Computed values

We ran PBE0-D3(BJ) on r2SCAN+rVV10 geometries on the reaction Si-N + H2S → Si-SH + H-N of one molecule with one Si-N bond in hydrogenated amorphous silicon carbonitride (SiCN:H) with 39% H (modelled as Si36N22C28H54) (at one 1.75 Å bond picked as typical, with the attacked Si bonded to 1 N and 3 C, and the leaving N to 3 Si at angles of 119° and 143° to the bond) (remark: the glass is a bond-switching model) and found that its computed E$_{g}$ (Γ point, unreacted cell without the molecule) is 5.67 eV, its computed supercell band gap at Γ with the unreacted molecule nearby is 5.67 eV, its computed E$_{g}$ (Γ point, TS) is 5.48 eV and its computed supercell band gap at Γ in the product state is 5.57 eV.
When a shorted capacitor of polar (Pca21) Hf0.5Zr0.5O2 (001) between W(110) electrodes (8 cation planes thick, ordered alloy, bcc W strained to fit the film, abrupt single-domain model, polarization counted from cubic fluorite, with Ti in place of all the outermost cations at its top interface, at the bottom electrode) is calculated with LDA on r2SCAN+rVV10 geometries (remark: the same calculation in r2SCAN+rVV10 missed its lab check; includes any change in the interface's bonding), the Φ$_{n}$(P away from electrode) − Φ$_{n}$(P toward electrode) is -0.23 eV.